First-principles data

formula & symmetry & system & method & average volume per atom [Å^3/atom] \\
\hline
SrMg4Sc & F-43m & under uniaxial strain of +0.8% in the [110] direction & hybrid DFT (HSE06) & 27.1 \\